DFT results

Crystal, Case, Functional, Remark, Result
adsorbed AlCl₃ on Si(111):OH with every surface Si site bearing one OH, associative (non-dissociative) adsorption at 0.87 nm⁻², RPA@PBEsol//r²SCAN+rVV10, "not checked against measurements; an idealized termination; counts from the monomer, though the vapour can be largely dimers", ΔE_ads (negative means binding) -1.67 eV
"GaEt3 adsorbed on bare CoSi2(111), ending in a Si-Co-Si trilayer", "coverage 0.91 per nm², intact", rev-vdW-DF2, "not checked against measurements; at best metastable, as a reacted form is lower in r2SCAN+rVV10", ΔE_ads (negative means binding) -0.83 eV
Al(CH3CH(CH2)CH3)2(EtCp) adsorbed on Al/Ni-terminated NiAl(110), -, optB88-vdW//rev-vdW-DF2, "the same calculation in rev-vdW-DF2 missed its lab check; some starts fell apart, so it may be short-lived", "binding energy to the surface (negative if bound) -1.40 eV; formation energy with Al(s), CH₄(g) and H₂(g) as reference states 10.42 eV"
"BuSH adsorbed on TiN(111), with a full layer of NH in the places of the next N", associative (non-dissociative) adsorption at 1.08 nm⁻², rev-vdW-DF2, not checked against measurements; an idealized termination, ΔE_ads (negative means binding) -0.53 eV
HN(CH₃)₂ adsorbed at the Al-terminated γ-TiAl(110) surface, -, optB88-vdW//rev-vdW-DF2, the same calculation in rev-vdW-DF2 missed its lab check, "binding energy to the surface (negative if bound) -1.19 eV; formation energy relative to CH₄(g), NH₃(g) and H₂(g) 0.69 eV"
"SiH₂Cl₂ on fluorinated wurtzite ZnO(10-10), surface F density 11.9 × 10¹⁴ cm⁻²", associative (non-dissociative) adsorption at 0.75 nm⁻², r²SCAN+rVV10, "not checked against measurements; the surface is metastable, as it has a lower form; at best metastable, as a reacted form is lower in r2SCAN+rVV10", ΔE_ads (negative means binding) -0.55 eV
"Sn(NMe2)4 adsorbed on 4H-SiC(0001), with one H on each top Si atom", associative (non-dissociative) adsorption at 1.02 nm⁻², rev-vdW-DF2//r²SCAN+rVV10, not checked against measurements, ΔE_ads (negative means binding) -0.53 eV
Ti(OiPr)4 adsorbed on a free monolayer of h-BN, "coverage 0.74 per nm², intact", ωB97M-V//r²SCAN+rVV10, not checked against measurements, ΔE_ads (negative means binding) -1.07 eV
InMe3 adsorbed on bare β-Si3N4(0001), "coverage 0.67 per nm², intact", r²SCAN+rVV10, "not checked against measurements; partly dissociated, with a bond stretched by over 18%; the surface is metastable, as it has a lower form; at best metastable, as a reacted form is lower in r2SCAN+rVV10", ΔE_ads (negative means binding) -3.27 eV
Mo(C₆H₆)₂ on H-precovered Mo(110) (11.4 H/nm²), simulation cell of 1.75 nm² in the surface plane, optB88-vdW//rev-vdW-DF2, the same calculation in rev-vdW-DF2 missed its lab check on clean surfaces, binding energy to the surface (negative if bound) -1.54 eV; change in E_ads with respect to the pristine surface (positive = less strongly bound) 0.35 eV
NH₂ on a-SiO₂ with 2.1 OSiMe3 and 2.1 OH per nm², associative (non-dissociative) adsorption at 0.69 nm⁻², ωB97M-V//r²SCAN+rVV10, "not checked against measurements; distant slab atoms move, so it may depend on the cell's size; one small patch, and a learned potential made the glass; the surface is metastable, as it has a lower form; at best metastable, as a reacted form is lower in r2SCAN+rVV10", ΔE_ads (negative means binding) -0.55 eV
NbCl₅ adsorbed on clean cubic TaN(100) (distorted), associative (non-dissociative) adsorption at 0.65 nm⁻², rev-vdW-DF2, "the same calculation in r2SCAN+rVV10 missed its lab check; distant slab atoms move, so it may depend on the cell's size; the thin slab distorts; the surface is metastable, as it has a lower form", ΔE_ads (negative means binding) -5.75 eV
"MeOH adsorbed on hydroxylated hexagonal La2O3(0001), with 10.0 OH per nm²", associative (non-dissociative) adsorption at 0.83 nm⁻², HSE06-D3//r²SCAN+rVV10, "not checked against measurements; one of several forms of this termination; the surface is metastable, as it has a lower form; a bond of the surface opens", ΔE_ads (negative means binding) -1.08 eV
Hf(OtBu)4 adsorbed on bare Cu2O(111), associative (non-dissociative) adsorption at 0.81 nm⁻², RPBE-D3//r²SCAN+rVV10, not checked against measurements, ΔE_ads (negative means binding) -3.40 eV
"atomic Cl adsorbed on fluorinated α-Al2O3(0001), with 15.3 bridging F per nm²", coverage of 0.73 nm⁻², rev-vdW-DF2//r²SCAN+rVV10, not checked against measurements, ΔE_ads (negative means binding) -0.13 eV; adsorption energy relative to ½ Cl₂ 1.28 eV
freestanding MoS₂ monolayer with adsorbed TaF₅, associative (non-dissociative) adsorption at 0.72 nm⁻², r²SCAN+rVV10, "not checked against measurements; counts from the monomer, though the vapour can be largely dimers", ΔE_ads (negative means binding) -0.53 eV
"adsorbed SiH₄ on a hydroxylated monoclinic ZrO₂(-111) slab with 2.3 terminal OH, 2.3 bridging OH and 2.3 H₂O per square nanometre", associative (non-dissociative) adsorption at 0.75 nm⁻², rev-vdW-DF2//r²SCAN+rVV10, not checked against measurements, ΔE_ads (negative means binding) -0.30 eV
CF₂ on bare C-type (bixbyite) In₂O₃(111), associative (non-dissociative) adsorption at 0.56 nm⁻², r²SCAN+rVV10, "not checked against measurements; electrons probably enter the slab's conduction band, so it's sensitive to the cell and method; a lower structure may have been missed; a bond of the surface opens", ΔE_ads (negative means binding) -3.12 eV
BH₂F adsorbed on the Ir (211) facet, -, rev-vdW-DF2, "this method missed its lab check; a bond is so stretched that an adsorbate may be little more than its pieces; some starts fell apart, so it may be short-lived", "binding energy to the surface (negative if bound) -1.32 eV; formation energy relative to BH₃(g), HF(g) and H₂(g) -2.75 eV"
TiBr₄/C54-TiSi₂(001) adsorption system with a bare substrate, associative (non-dissociative) adsorption at 0.64 nm⁻², rev-vdW-DF2, "not checked against measurements; partly dissociated, with a bond stretched by over 18%; the thin slab distorts; the surface is metastable, as it has a lower form", ΔE_ads (negative means binding) -4.56 eV
NO adsorbed on Si-terminated tetragonal MoSi2(112), -, RPBE//rev-vdW-DF2, the same calculation in rev-vdW-DF2 missed its lab check; the surface itself rearranges, "binding energy to the surface (negative if bound) -1.74 eV; formation energy relative to NH₃(g), H₂O(g) and H₂(g) 2.35 eV"
TaCp(CO)4 adsorbed on Al-terminated Al3Ta(110) precovered with 17.2 Al per nm², simulation cell of 1.86 nm² in the surface plane, RPBE//rev-vdW-DF2, the same calculation in rev-vdW-DF2 missed its lab check on clean surfaces, binding energy to the surface (negative if bound) 1.33 eV; change in E_ads with respect to the pristine surface (positive = less strongly bound) 0.21 eV
"NH₂/AlN(10-10), clean surface", associative (non-dissociative) adsorption at 1.08 nm⁻², HSE06-D3//r²SCAN+rVV10, not checked against measurements, ΔE_ads (negative means binding) -2.66 eV
"atomic N adsorbed on hydroxylated monoclinic HfO2(-111), with 2.3 terminal OH and 2.3 bridging OH per nm²", coverage of 0.76 nm⁻², ωB97M-V//r²SCAN+rVV10, not checked against measurements; a bond of the surface opens, ΔE_ads (negative means binding) -1.50 eV; adsorption energy relative to ½ N₂ 3.50 eV
AlH(CH3)2 adsorbed on Al-terminated θ-CuAl2(001) precovered with 6.8 CH3 per nm², 1.46 nm² cell, r²SCAN+rVV10//rev-vdW-DF2, "the same calculation in rev-vdW-DF2 missed its lab check on clean surfaces; the surface itself rearranges; the layer rearranges into a higher form than its reference, and a lower one may exist", binding energy to the surface (negative if bound) -1.19 eV; change in E_ads with respect to the pristine surface (positive = less strongly bound) 0.52 eV
SiCl₄ on bare C-type (bixbyite) Y₂O₃(111), associative (non-dissociative) adsorption at 0.52 nm⁻², ωB97M-V//r²SCAN+rVV10, "not checked against measurements; at best metastable, as a reacted form is lower in r2SCAN+rVV10", ΔE_ads (negative means binding) -0.81 eV
"EtSH adsorbed on bare Ge(100), with buckled dimers (p(2×2))", associative (non-dissociative) adsorption at 0.78 nm⁻², RPBE-D3//r²SCAN+rVV10, the same calculation in r2SCAN+rVV10 missed its lab check, ΔE_ads (negative means binding) -0.89 eV
CH₂NH* on Si-terminated TiSi(210) (cell axes b < c < a), -, r²SCAN+rVV10//rev-vdW-DF2, the same calculation in rev-vdW-DF2 missed its lab check, "binding energy to the surface (negative if bound) -1.76 eV; formation energy relative to CH₄(g), NH₃(g) and H₂(g) 0.92 eV"
"O₂ on the unhydroxylated, clean rutile SnO₂(110) slab", associative (non-dissociative) adsorption at 0.78 nm⁻², ωB97M-V//r²SCAN+rVV10, not checked against measurements; depends on the slab's thickness, ΔE_ads (negative means binding) -0.31 eV
H2 adsorbed on Ru(0001) precovered with 1.9 dmpd per nm², "1.59 nm² cell, dmpd: 2,4-dimethylpentadienyl", RPBE//rev-vdW-DF2, the same calculation in rev-vdW-DF2 missed its lab check on clean surfaces; an adsorbed state may be short-lived, binding energy to the surface (negative if bound) 0.02 eV
CO2 adsorbed on Si-terminated Mo3Si(110), -, RPBE//rev-vdW-DF2, the same calculation in rev-vdW-DF2 missed its lab check, "binding energy to the surface (negative if bound) 0.41 eV; formation energy relative to H₂O(g), CH₄(g) and H₂(g) 2.43 eV"
C2H6 adsorbed on Si-terminated ZrSi2(021) (axes c < a < b), -, optB88-vdW//rev-vdW-DF2, the same calculation in rev-vdW-DF2 missed its lab check, binding energy to the surface (negative if bound) -0.26 eV; E_form using CH₄ gas and H₂ gas as references 0.45 eV